Relaxed structures from a DFT study of an O vacancy near the interface of amorphous Al2O3 on bixbyite In2O3(001)

They can include metastable forms and reference structures, such as a clean host or a free molecule. Learned potentials proposed many of the starting structures, and made any amorphous part.

A periodic cell (Al44In48O137, charge +1, net moment 1 μB), relaxed in r2SCAN:
229
Lattice="10.1571 0 0 0 10.1571 0 0 0 26.5713" pbc="T T T"
O 1.415 1.126 0.017
O 9.497 3.228 -0.002
O 1.934 4.493 0.231
O 3.777 9.352 0.53
In 2.625 7.629 1.045
In 0.057 4.932 1.091
In 7.843 2.637 1.214
In 7.615 7.722 1.152
In 0.145 9.807 1.151
In 5.253 0.515 1.277
In 2.655 2.789 1.268
In 5.443 5.292 1.312
O 9.261 1.232 2.146
O 6.296 9.049 2.12
O 4.185 3.949 2.217
O 1.162 6.402 2.159
O 4.027 6.669 2.351
O 3.617 1.306 2.534
O 8.717 4.123 2.499
O 6.819 6.325 2.545
O 9.044 8.626 2.503
O 1.665 9.124 2.457
O 6.454 1.675 2.659
O 1.325 3.633 2.68
In 7.794 0.079 3.38
In 2.646 5.209 3.362
In 9.959 2.654 3.736
In 0.456 7.734 3.708
In 5.498 7.718 3.682
In 4.892 2.633 3.8
In 2.639 0.118 4.013
In 7.777 5.202 4.104
O 1.336 1.68 4.84
O 6.427 3.646 4.836
O 9.087 6.785 4.832
O 3.978 8.687 4.751
O 8.723 1.242 4.898
O 3.644 4.1 4.911
O 1.712 6.331 4.896
O 6.756 9.148 4.867
O 6.3 6.407 5.249
O 1.234 9.087 5.244
O 4.071 1.294 5.282
O 9.193 4.008 5.281
In 2.659 7.754 6.244
In 7.732 7.751 6.245
In 5.207 9.938 6.231
In 0.14 0.472 6.259
In 2.67 2.675 6.255
In 7.758 2.671 6.264
In 5.207 4.873 6.266
In 0.141 5.562 6.261
O 6.315 1.34 7.191
O 1.258 4.024 7.215
O 4.087 6.419 7.206
O 9.162 9.095 7.189
O 1.704 1.258 7.594
O 6.788 4.109 7.57
O 8.717 6.338 7.569
O 6.393 8.731 7.637
O 3.627 9.188 7.551
O 9.104 1.707 7.661
O 4.014 3.641 7.678
O 1.324 6.795 7.664
In 7.736 0.148 8.425
In 2.675 5.226 8.455
In 0.488 2.687 8.786
In 5.561 2.691 8.799
In 4.851 7.778 8.773
In 9.941 7.773 8.783
In 2.673 0.154 9.124
In 7.758 5.236 9.114
O 6.412 6.82 9.844
O 4.005 1.724 9.935
O 9.108 3.659 9.873
O 1.324 8.751 9.893
O 8.718 9.207 9.946
O 6.784 1.274 9.953
O 1.706 4.115 9.99
O 3.626 6.374 9.973
O 6.36 4.057 10.314
O 9.187 6.43 10.341
O 4.087 9.146 10.324
O 1.248 1.356 10.365
In 5.187 0.53 11.342
In 7.783 2.709 11.29
In 0.136 4.878 11.309
In 5.249 5.607 11.294
In 2.678 7.819 11.31
In 7.723 7.793 11.292
In 0.116 9.994 11.317
In 2.676 2.675 11.357
O 4.135 4.033 12.165
O 6.281 9.135 12.242
O 1.23 6.433 12.338
O 9.177 1.374 12.378
O 6.42 1.818 12.641
O 8.753 4.121 12.643
O 6.803 6.369 12.61
O 4.031 6.88 12.687
O 9.093 8.77 12.652
O 1.684 9.194 12.666
O 3.629 1.306 12.847
O 1.357 3.652 12.754
In 7.674 0.14 13.437
In 2.732 5.274 13.372
In 0.406 7.746 13.803
In 9.991 2.737 13.922
In 4.926 2.752 13.86
In 5.515 7.761 13.934
In 7.886 5.33 14.149
In 2.574 0.071 14.283
O 3.83 4.27 14.804
O 8.928 7 14.885
O 6.979 8.983 14.897
O 4.166 9.052 15.013
O 1.082 1.431 15.075
O 6.73 3.601 15.076
O 8.698 1.148 15.199
O 5.821 1.264 15.205
O 2.145 6.312 15.229
O 9.355 4.184 15.343
O 6.123 6.183 15.259
O 1.12 8.92 15.443
Al 7.272 2.034 15.771
Al 8.006 8.095 15.953
Al 4.798 0.155 16.085
Al 10.153 0.198 16.088
Al 6.052 4.773 16.248
O 3.367 1.19 16.258
Al 3.078 4.97 16.268
O 1.627 3.903 16.418
Al 1.706 7.353 16.637
Al 1.939 2.118 16.705
Al 0.083 4.812 16.712
O 9.151 9.086 16.923
O 4.652 4.139 17.105
O 0.154 6.544 17.198
O 7.481 4.907 17.39
O 7.074 7.628 17.368
O 0.657 1.107 17.519
O 7.333 2.102 17.539
O 2.893 6.173 17.62
O 5.596 9.93 17.587
O 1.499 8.545 18.002
O 9.797 3.975 18.317
Al 9.903 8.141 18.337
Al 8.039 3.507 18.401
Al 7.601 6.343 18.407
O 2.486 2.801 18.461
Al 4.196 3.249 18.534
Al 5.891 8.341 18.579
Al 6.559 0.857 18.679
O 4.184 8.032 18.994
Al 0.802 0.723 19.247
O 5.072 1.885 19.349
Al 1.129 3.61 19.339
Al 2.628 8.742 19.324
Al 3.407 6.267 19.374
O 6.25 6.648 19.442
O 8.93 6.969 19.436
O 4.327 4.613 19.642
O 6.872 9.469 19.58
O 9.794 9.545 19.597
O 2.511 0.289 19.748
O 6.99 3.97 19.727
O 7.817 1.524 20.009
O 0.351 2.202 20.151
O 1.928 4.895 20.258
O 2.138 7.359 20.285
Al 5.954 5.356 20.616
Al 8.294 9.841 20.623
Al 3.957 1.046 20.731
Al 6.494 2.614 20.838
O 4.303 6.299 21.233
Al 8.581 6.795 21.224
Al 3.668 4.276 21.386
Al 9.216 2.27 21.464
O 3.099 2.501 21.473
O 5.614 1.214 21.611
Al 1.685 6.213 21.617
O 7.344 5.675 21.75
O 5.441 3.955 21.784
O 7.918 8.388 21.769
O 3.779 9.58 21.835
O 9.194 0.549 21.986
O 10.077 6.163 21.977
O 7.704 2.877 22.143
Al 4.007 7.782 22.203
O 0.101 3.414 22.426
O 2.462 4.685 22.69
Al 1.776 2.885 22.757
O 2.428 7.376 22.863
O 1.512 1.02 22.986
Al 6.956 4.232 23.092
Al 3.047 0.202 23.237
Al 5.951 1.282 23.308
Al 9.979 4.982 23.349
Al 6.955 8.332 23.296
Al 0.015 0.128 23.377
O 5.252 7.758 23.49
O 4.209 1.352 23.896
O 0.217 8.653 23.981
O 6.925 10.059 23.954
O 8.466 4.707 24.146
O 6.166 5.417 24.143
O 6.227 2.765 24.23
O 8.005 7.478 24.405
O 0.834 5.922 24.546
Al 1.839 7.756 24.529
O 1.57 3.159 24.574
O 2.715 9.422 24.649
O 9.439 1.088 24.748
Al 4.834 6.267 24.865
Al 4.624 2.784 24.98
O 4.034 4.425 25.095
Al 2.272 4.887 25.101
Al 7.56 5.913 25.144
Al 7.909 0.372 25.394
O 3.165 6.736 25.424
Al 9.527 7.819 25.385
Al 0.381 2.272 25.562
Al 2.959 0.303 26.053
O 6.062 6.567 26.295
O 0.971 8.117 26.303
O 8.639 9.17 26.321
O 3.994 1.815 26.378
O 8.825 6.379 26.504
O 6.899 1.173 26.554

A periodic cell (Al44In48O137), relaxed in r2SCAN:
229
Lattice="10.1571 0 0 0 10.1571 0 0 0 26.5713" pbc="T T T"
O 1.307 0.903 0.025
O 9.478 3.139 0.006
O 1.912 4.655 0.194
O 3.7 9.132 0.601
In 5.717 4.797 0.967
In 7.679 2.711 1.146
In 2.781 2.924 1.104
In 0.03 4.869 1.061
In 2.477 7.518 1.179
In 7.54 7.632 1.181
In 5.156 0.404 1.306
In 0.017 9.843 1.259
O 9.108 1.254 2.149
O 6.233 8.981 2.142
O 4.21 4.009 2.216
O 0.981 6.356 2.234
O 3.54 1.31 2.503
O 8.739 4.105 2.522
O 6.678 6.199 2.473
O 3.805 6.703 2.544
O 8.943 8.6 2.535
O 1.543 9.109 2.493
O 1.354 3.56 2.593
O 6.353 1.609 2.66
In 7.686 0.075 3.389
In 2.591 5.165 3.367
In 5.383 7.616 3.632
In 9.926 2.654 3.675
In 4.823 2.629 3.758
In 0.367 7.712 3.751
In 2.587 0.119 3.993
In 7.709 5.177 4.051
O 1.273 1.678 4.836
O 6.372 3.617 4.83
O 9.004 6.757 4.849
O 3.931 8.697 4.77
O 8.674 1.223 4.896
O 3.585 4.075 4.927
O 1.639 6.295 4.933
O 6.689 9.114 4.872
O 6.242 6.381 5.236
O 4.016 1.292 5.278
O 9.145 3.989 5.279
O 1.183 9.078 5.26
In 0.082 0.47 6.238
In 2.622 2.66 6.244
In 7.716 2.657 6.234
In 5.161 4.849 6.242
In 2.615 7.738 6.224
In 7.662 7.734 6.226
In 5.157 9.922 6.2
In 0.08 5.536 6.259
O 6.268 1.326 7.186
O 1.216 4.013 7.232
O 4.05 6.404 7.208
O 9.11 9.087 7.186
O 1.658 1.248 7.595
O 6.751 4.099 7.571
O 8.673 6.341 7.58
O 6.35 8.723 7.643
O 3.584 9.171 7.56
O 9.058 1.705 7.669
O 3.971 3.63 7.687
O 1.285 6.784 7.68
In 7.693 0.139 8.403
In 2.64 5.222 8.443
In 0.451 2.68 8.775
In 5.535 2.688 8.779
In 4.812 7.769 8.758
In 9.906 7.777 8.764
In 2.645 0.153 9.11
In 7.724 5.234 9.104
O 6.763 1.278 9.948
O 3.982 1.727 9.94
O 9.09 3.671 9.881
O 6.382 6.824 9.853
O 1.291 8.753 9.896
O 8.686 9.214 9.947
O 1.681 4.12 10.002
O 3.598 6.368 9.981
O 6.335 4.06 10.322
O 9.161 6.435 10.349
O 4.061 9.149 10.327
O 1.227 1.364 10.368
In 5.172 0.534 11.322
In 2.655 2.688 11.347
In 7.771 2.718 11.275
In 0.124 4.892 11.307
In 5.232 5.62 11.292
In 2.656 7.822 11.3
In 7.703 7.797 11.283
In 0.091 9.998 11.298
O 4.115 4.05 12.175
O 6.263 9.146 12.239
O 9.171 1.388 12.377
O 1.22 6.44 12.353
O 6.41 1.829 12.621
O 6.793 6.378 12.626
O 8.753 4.13 12.66
O 4.016 6.898 12.696
O 9.077 8.778 12.652
O 1.671 9.212 12.657
O 1.362 3.668 12.776
O 3.617 1.334 12.853
In 7.664 0.16 13.415
In 2.728 5.287 13.393
In 4.931 2.788 13.827
In 0.402 7.773 13.795
In 9.987 2.756 13.927
In 5.503 7.776 13.933
In 7.9 5.35 14.161
In 2.554 0.102 14.265
O 3.912 4.344 14.828
O 8.947 7.011 14.906
O 6.975 9.004 14.874
O 4.157 9.105 15.015
O 1.091 1.472 15.101
O 6.749 3.628 15.051
O 8.701 1.165 15.189
O 5.82 1.316 15.169
O 2.158 6.334 15.24
O 6.138 6.213 15.281
O 9.393 4.202 15.379
O 1.122 8.957 15.424
Al 7.281 2.062 15.756
Al 8.005 8.122 15.924
Al 0.003 0.231 16.092
Al 4.784 0.236 16.054
Al 6.035 4.768 16.228
O 3.368 1.251 16.311
Al 3.135 5.021 16.291
O 1.682 3.958 16.452
Al 1.761 7.393 16.635
Al 1.933 2.167 16.75
Al 0.123 4.832 16.754
O 9.147 9.105 16.901
O 4.669 4.145 17.161
O 0.23 6.562 17.237
O 7.067 7.67 17.339
O 7.5 4.912 17.354
O 0.636 1.149 17.54
O 7.36 2.153 17.517
O 5.677 10.031 17.498
O 3.093 6.299 17.586
O 1.479 8.613 17.951
Al 9.883 8.147 18.297
Al 8.068 3.539 18.406
O 9.838 4.023 18.387
Al 7.474 6.337 18.365
Al 5.913 8.49 18.449
O 2.447 2.854 18.532
Al 4.169 3.272 18.592
Al 6.574 0.925 18.664
O 4.239 8.277 18.946
O 5.959 6.521 19.211
Al 0.785 0.745 19.268
O 5.051 1.88 19.336
Al 3.874 6.459 19.287
Al 2.614 8.779 19.253
O 8.798 6.986 19.384
Al 1.137 3.625 19.494
O 6.889 9.49 19.529
O 9.794 9.537 19.588
O 6.971 4.001 19.699
O 4.231 4.613 19.734
O 2.478 0.291 19.762
O 7.797 1.535 19.959
O 2.233 7.276 20.073
O 0.326 2.203 20.208
Al 5.921 5.338 20.626
Al 8.293 9.909 20.595
Al 3.977 1.016 20.742
O 1.865 4.736 20.689
Al 6.559 2.63 20.841
O 4.449 6.433 21.187
Al 8.537 6.841 21.183
Al 1.584 6.368 21.415
O 3.107 2.405 21.493
Al 3.638 4.17 21.505
O 5.683 1.203 21.583
Al 9.345 2.307 21.62
O 7.274 5.783 21.698
O 7.934 8.446 21.718
O 5.477 3.939 21.782
O 3.802 9.567 21.829
O 10.028 6.191 21.899
O 9.216 0.565 21.995
O 7.8 2.977 22.095
Al 4.039 7.796 22.199
O 0.252 3.393 22.581
O 2.405 7.328 22.706
O 1.54 0.929 23.039
Al 1.918 2.775 22.979
Al 6.899 4.197 23.137
O 2.925 4.321 23.147
Al 3.076 0.119 23.282
Al 5.958 1.22 23.287
Al 9.981 4.995 23.324
Al 7.033 8.361 23.26
Al 0.018 0.067 23.398
O 5.31 7.845 23.481
O 4.261 1.26 23.886
O 6.973 10.042 23.926
O 0.228 8.585 23.96
O 8.435 4.742 24.081
O 6.245 2.708 24.187
O 6.085 5.388 24.194
O 0.955 5.811 24.4
O 8.033 7.461 24.36
Al 1.853 7.559 24.471
O 2.772 9.253 24.631
O 9.408 1.034 24.731
O 1.662 2.951 24.772
Al 5.005 6.597 24.837
Al 2.501 4.761 25.036
Al 4.709 2.553 25.119
Al 7.565 5.915 25.143
O 3.291 6.538 25.14
Al 7.895 0.324 25.422
Al 9.548 7.802 25.411
Al 0.362 2.141 25.631
O 4.141 4.063 25.723
Al 2.833 0.05 26.133
O 1.051 7.913 26.209
O 6.134 6.683 26.267
O 8.666 9.133 26.339
O 3.926 1.506 26.386
O 6.798 1.08 26.518
O 8.833 6.351 26.468

A periodic cell (Al44In48O137), relaxed in r2SCAN:
229
Lattice="10.1571 0 0 0 10.1571 0 0 0 26.5713" pbc="T T T"
O 9.487 3.15 0.021
O 1.371 0.982 0.071
O 1.904 4.497 0.192
O 3.738 9.215 0.58
In 0.047 4.868 1.086
In 2.561 7.546 1.136
In 7.755 2.637 1.196
In 2.722 2.827 1.229
In 7.587 7.614 1.194
In 0.083 9.788 1.223
In 5.214 0.411 1.306
In 5.913 4.73 1.263
O 6.271 8.949 2.128
O 9.181 1.212 2.165
O 4.207 3.976 2.236
O 1.068 6.35 2.198
O 3.582 1.276 2.534
O 3.877 6.71 2.527
O 8.999 8.572 2.543
O 1.602 9.092 2.498
O 8.785 4.098 2.567
O 6.774 6.217 2.567
O 6.392 1.556 2.712
O 1.369 3.575 2.676
In 7.749 0.034 3.402
In 2.651 5.179 3.374
In 9.954 2.632 3.72
In 5.429 7.622 3.665
In 0.425 7.689 3.742
In 4.859 2.599 3.795
In 2.617 0.092 4.02
In 7.78 5.165 4.13
O 6.411 3.606 4.844
O 3.966 8.681 4.793
O 8.706 1.204 4.916
O 1.31 1.653 4.858
O 3.626 4.065 4.944
O 1.683 6.287 4.935
O 9.065 6.755 4.876
O 6.724 9.094 4.881
O 4.043 1.274 5.302
O 9.185 3.968 5.329
O 6.283 6.37 5.275
O 1.212 9.057 5.272
In 2.644 7.726 6.247
In 5.188 9.907 6.222
In 0.115 0.449 6.262
In 7.741 2.635 6.261
In 2.65 2.651 6.261
In 5.191 4.838 6.266
In 0.126 5.532 6.283
In 7.7 7.724 6.252
O 6.292 1.312 7.202
O 1.25 4.003 7.246
O 4.075 6.393 7.225
O 9.138 9.074 7.205
O 1.683 1.24 7.61
O 6.775 4.082 7.586
O 8.702 6.325 7.595
O 3.609 9.163 7.575
O 9.084 1.685 7.687
O 3.997 3.619 7.703
O 1.313 6.775 7.695
O 6.376 8.713 7.657
In 7.716 0.128 8.426
In 2.668 5.209 8.464
In 0.471 2.671 8.79
In 5.553 2.675 8.799
In 4.833 7.762 8.776
In 9.927 7.762 8.786
In 2.663 0.144 9.127
In 7.741 5.224 9.12
O 9.103 3.658 9.888
O 6.399 6.813 9.861
O 1.308 8.745 9.904
O 6.776 1.266 9.963
O 3.995 1.718 9.951
O 1.694 4.111 10.011
O 3.614 6.362 9.994
O 8.704 9.2 9.961
O 6.348 4.051 10.332
O 4.076 9.14 10.339
O 1.241 1.353 10.379
O 9.173 6.425 10.361
In 5.179 0.527 11.341
In 7.779 2.709 11.29
In 0.132 4.88 11.317
In 5.244 5.61 11.305
In 2.667 7.816 11.313
In 7.714 7.788 11.299
In 0.104 9.99 11.314
In 2.664 2.678 11.361
O 4.123 4.04 12.178
O 6.272 9.136 12.246
O 9.177 1.38 12.38
O 1.224 6.435 12.353
O 6.415 1.822 12.637
O 6.797 6.372 12.631
O 8.752 4.125 12.662
O 4.024 6.89 12.702
O 9.086 8.771 12.662
O 1.68 9.202 12.665
O 1.361 3.662 12.777
O 3.621 1.323 12.86
In 7.671 0.151 13.423
In 2.728 5.283 13.391
In 4.927 2.778 13.844
In 0.407 7.758 13.809
In 9.983 2.755 13.932
In 5.501 7.776 13.945
In 7.892 5.343 14.168
In 2.552 0.097 14.277
O 3.888 4.331 14.823
O 8.936 7.008 14.906
O 6.971 9.001 14.881
O 4.151 9.095 15.027
O 1.082 1.467 15.09
O 6.737 3.619 15.059
O 8.691 1.164 15.188
O 5.806 1.305 15.19
O 2.154 6.343 15.233
O 6.123 6.203 15.277
O 9.374 4.201 15.375
O 1.113 8.959 15.424
Al 7.269 2.053 15.765
Al 7.999 8.12 15.934
Al 4.772 0.223 16.077
Al 10.148 0.228 16.087
Al 6.028 4.767 16.234
O 3.352 1.244 16.307
Al 3.116 5.015 16.287
O 1.659 3.958 16.43
Al 1.751 7.391 16.64
Al 1.918 2.169 16.741
Al 0.104 4.835 16.747
O 9.141 9.105 16.902
O 4.653 4.139 17.141
O 0.216 6.565 17.225
O 7.054 7.667 17.342
O 7.484 4.916 17.358
O 0.61 1.164 17.522
O 7.349 2.138 17.525
O 5.646 10.007 17.529
O 3.049 6.282 17.592
O 1.479 8.613 17.95
Al 9.885 8.152 18.302
Al 8.047 3.536 18.404
O 9.814 4.027 18.372
Al 7.485 6.344 18.371
O 2.429 2.866 18.508
Al 5.894 8.455 18.491
Al 4.156 3.265 18.574
Al 6.561 0.907 18.678
O 4.206 8.246 18.971
Al 0.76 0.767 19.248
O 5.041 1.886 19.339
Al 3.767 6.445 19.305
O 5.995 6.564 19.253
Al 2.593 8.807 19.275
O 8.816 6.988 19.381
Al 1.116 3.64 19.47
O 6.884 9.48 19.545
O 9.789 9.552 19.578
O 2.457 0.34 19.703
O 6.939 3.988 19.686
O 4.222 4.619 19.687
O 7.782 1.532 19.978
O 2.17 7.315 20.099
O 0.301 2.222 20.191
O 1.843 4.777 20.628
Al 5.899 5.344 20.604
Al 8.297 9.896 20.603
Al 3.929 1.038 20.738
Al 6.504 2.625 20.832
O 4.342 6.37 21.18
Al 8.538 6.841 21.179
O 3.077 2.457 21.473
Al 3.606 4.248 21.472
Al 1.583 6.377 21.455
O 5.631 1.212 21.596
Al 9.285 2.312 21.581
O 7.285 5.749 21.663
O 7.995 8.446 21.727
O 5.437 3.955 21.764
O 3.673 9.598 21.754
O 10.022 6.199 21.921
O 9.209 0.579 21.996
O 7.745 2.968 22.093
Al 4.042 7.815 22.174
O 0.186 3.41 22.549
O 2.407 7.338 22.752
Al 1.864 2.8 22.9
O 1.526 0.952 23.017
Al 6.874 4.244 23.078
O 2.793 4.41 23.079
O 5.344 8.062 23.247
Al 7.014 8.416 23.238
Al 3.059 0.124 23.256
Al 5.958 1.236 23.295
Al 9.924 5.005 23.317
Al 0.015 0.083 23.394
O 4.242 1.263 23.898
O 7.032 10.113 23.926
O 0.22 8.597 23.973
O 8.38 4.766 24.081
O 6.055 5.492 24.064
O 6.206 2.755 24.181
O 7.985 7.519 24.4
O 0.856 5.828 24.454
Al 1.851 7.624 24.496
O 2.734 9.309 24.645
O 1.635 2.969 24.707
O 9.449 1.032 24.769
Al 2.315 4.748 25.006
Al 4.663 2.615 25.059
Al 7.492 5.963 25.104
Al 4.792 5.889 25.164
O 3.177 6.555 25.278
Al 7.921 0.328 25.431
Al 9.53 7.802 25.407
O 4.135 4.224 25.465
Al 0.384 2.164 25.642
Al 2.892 0.142 26.106
O 1.017 7.984 26.263
O 3.956 1.638 26.399
O 6.082 6.367 26.369
O 8.667 9.135 26.363
O 8.807 6.359 26.47
O 6.84 1.075 26.55

A periodic cell (Al44In48O137, charge +1, net moment 1 μB), relaxed in r2SCAN:
229
Lattice="10.1571 0 0 0 10.1571 0 0 0 26.5713" pbc="T T T"
O 1.339 0.954 0.051
O 1.931 4.634 0.218
O 3.708 9.155 0.589
In 0.03 4.88 1.048
In 2.714 2.838 1.136
In 5.25 5.225 1.065
In 2.469 7.54 1.142
In 7.747 2.641 1.205
In 7.569 7.648 1.174
In 0.05 9.819 1.238
In 5.166 0.415 1.306
O 6.248 8.987 2.13
O 9.155 1.226 2.164
O 4.181 3.904 2.228
O 1.024 6.348 2.227
O 3.926 6.574 2.315
O 6.681 6.201 2.45
O 3.549 1.271 2.519
O 8.696 4.097 2.483
O 8.965 8.591 2.53
O 1.567 9.08 2.487
O 1.313 3.552 2.597
O 6.382 1.616 2.651
In 7.711 0.057 3.401
In 2.576 5.13 3.361
In 5.418 7.628 3.635
In 9.926 2.635 3.707
In 4.838 2.591 3.787
In 0.377 7.7 3.755
In 2.588 0.097 4.006
In 7.7 5.16 4.048
O 3.923 8.639 4.718
O 1.286 1.662 4.839
O 6.378 3.601 4.832
O 9.008 6.737 4.833
O 8.679 1.212 4.9
O 3.591 4.06 4.915
O 1.663 6.285 4.908
O 6.689 9.096 4.863
O 6.245 6.367 5.214
O 4.02 1.256 5.282
O 9.147 3.981 5.256
O 1.192 9.062 5.258
In 2.624 7.721 6.233
In 7.675 7.716 6.234
In 5.168 9.904 6.214
In 0.094 0.456 6.255
In 2.629 2.646 6.256
In 7.723 2.65 6.251
In 5.166 4.838 6.25
In 0.088 5.523 6.259
O 6.275 1.316 7.183
O 1.221 4.002 7.222
O 4.06 6.395 7.203
O 9.115 9.073 7.178
O 3.593 9.161 7.542
O 1.667 1.237 7.595
O 6.759 4.096 7.567
O 8.682 6.325 7.569
O 6.358 8.708 7.633
O 9.069 1.696 7.665
O 3.979 3.62 7.678
O 1.288 6.771 7.663
In 7.7 0.132 8.412
In 2.648 5.214 8.45
In 0.458 2.674 8.786
In 5.543 2.684 8.79
In 4.821 7.761 8.766
In 9.916 7.769 8.769
In 2.656 0.148 9.115
In 7.732 5.231 9.112
O 6.771 1.277 9.945
O 3.987 1.725 9.937
O 9.095 3.669 9.878
O 6.394 6.823 9.851
O 1.304 8.748 9.887
O 8.699 9.208 9.941
O 1.685 4.114 9.996
O 3.606 6.366 9.976
O 6.34 4.06 10.319
O 9.171 6.432 10.341
O 4.073 9.147 10.317
O 1.238 1.36 10.366
In 5.178 0.536 11.329
In 7.78 2.721 11.282
In 0.132 4.893 11.312
In 5.243 5.621 11.3
In 2.666 7.823 11.303
In 7.713 7.799 11.29
In 0.101 9.999 11.302
In 2.663 2.688 11.354
O 4.121 4.054 12.175
O 6.273 9.149 12.237
O 9.181 1.392 12.374
O 1.228 6.445 12.35
O 6.415 1.834 12.62
O 6.803 6.381 12.625
O 9.087 8.781 12.649
O 8.76 4.136 12.66
O 4.027 6.903 12.694
O 1.683 9.217 12.654
O 1.368 3.674 12.773
O 3.627 1.339 12.852
In 7.674 0.169 13.416
In 2.735 5.294 13.396
In 4.94 2.799 13.831
In 0.413 7.779 13.799
In 9.994 2.766 13.932
In 5.51 7.788 13.937
In 7.912 5.361 14.165
In 2.56 0.112 14.267
O 3.923 4.36 14.829
O 8.957 7.024 14.908
O 6.983 9.017 14.873
O 4.166 9.121 15.018
O 1.102 1.486 15.102
O 6.759 3.643 15.053
O 8.712 1.182 15.188
O 5.832 1.332 15.171
O 2.164 6.35 15.239
O 6.149 6.23 15.281
O 9.404 4.217 15.382
O 1.13 8.971 15.424
Al 7.292 2.079 15.759
Al 8.015 8.139 15.924
Al 0.012 0.249 16.094
Al 4.792 0.255 16.055
Al 6.043 4.786 16.227
O 3.379 1.272 16.317
Al 3.144 5.041 16.292
O 1.693 3.977 16.457
Al 1.768 7.415 16.633
Al 1.942 2.186 16.75
Al 0.134 4.853 16.755
O 9.155 9.125 16.903
O 4.678 4.169 17.164
O 0.239 6.584 17.242
O 7.073 7.692 17.34
O 7.508 4.934 17.355
O 0.644 1.172 17.542
O 7.374 2.174 17.522
O 5.685 10.057 17.502
O 3.102 6.323 17.587
O 1.488 8.635 17.952
Al 9.892 8.169 18.297
Al 8.08 3.566 18.405
O 9.849 4.048 18.394
Al 7.482 6.36 18.363
Al 5.923 8.518 18.446
O 2.456 2.877 18.542
Al 4.177 3.295 18.592
Al 6.586 0.948 18.665
O 4.253 8.3 18.954
O 5.968 6.541 19.216
Al 2.626 8.808 19.246
Al 0.793 0.772 19.269
O 5.064 1.908 19.346
Al 3.89 6.481 19.28
O 8.804 7.008 19.39
Al 1.147 3.651 19.499
O 6.898 9.512 19.532
O 9.805 9.56 19.594
O 6.984 4.021 19.705
O 4.239 4.635 19.738
O 2.488 0.319 19.763
O 7.806 1.554 19.971
O 2.251 7.312 20.084
O 0.337 2.229 20.219
Al 5.93 5.354 20.619
Al 8.302 9.933 20.592
Al 3.98 1.051 20.738
O 1.873 4.76 20.712
Al 6.565 2.648 20.84
O 4.455 6.446 21.196
Al 8.539 6.864 21.185
Al 1.585 6.399 21.409
O 3.114 2.437 21.508
Al 3.648 4.208 21.513
O 5.68 1.232 21.596
Al 9.349 2.331 21.621
O 7.281 5.797 21.708
O 7.936 8.47 21.725
O 5.486 3.963 21.786
O 3.802 9.6 21.832
O 10.033 6.222 21.912
O 9.222 0.588 22.002
O 7.803 2.996 22.106
Al 4.032 7.83 22.171
O 0.259 3.414 22.602
O 2.413 7.34 22.717
Al 1.933 2.802 22.981
O 1.548 0.959 23.054
Al 6.906 4.244 23.113
O 2.956 4.341 23.182
Al 3.09 0.157 23.282
Al 5.957 1.275 23.297
Al 9.988 5.022 23.325
Al 7.023 8.409 23.253
Al 0.03 0.088 23.39
O 5.298 7.888 23.468
O 4.261 1.305 23.913
O 6.964 10.086 23.939
O 0.227 8.601 23.956
O 8.438 4.78 24.081
O 6.247 2.76 24.204
O 6.084 5.429 24.184
O 0.958 5.833 24.424
O 8.008 7.506 24.373
Al 1.847 7.59 24.462
O 2.767 9.283 24.63
O 9.428 1.044 24.741
O 1.687 2.975 24.788
Al 4.993 6.639 24.791
Al 4.718 2.621 25.137
Al 2.5 4.783 25.05
Al 7.557 5.945 25.125
O 3.286 6.578 25.182
Al 7.901 0.363 25.417
Al 9.531 7.834 25.396
Al 0.372 2.165 25.622
O 4.195 4.146 25.783
Al 2.861 0.088 26.117
O 1.021 7.963 26.222
O 6.101 6.721 26.262
O 8.655 9.162 26.342
O 3.948 1.546 26.399
O 6.818 1.144 26.526
O 8.821 6.367 26.462
O 9.468 3.155 26.567
